First-principles data

vicinal Mo(321) surface covered by a layer of atomic N, 5.4 nitrogen atoms per square nanometer
functional: RPBE on rescaled rev-vdW-DF2 geometries
remark: the same calculation in rev-vdW-DF2 missed its lab check on pure metals
average binding energy per N with μ_N = E(NH$_{3}$, g) − (3/2) E(H$_{2}$, g), negative if exothermic: -0.58 eV